Ca2RuH6 [Fm-3m] was studied in HSE06, where its theoretical minimum direct band gap equals 3.91 eV.

Within HSE06, SrBrCl [Pnma] is found to have a theoretical minimum direct band gap of 6.14 eV and a theoretical Eg^SOC of 6.04 eV.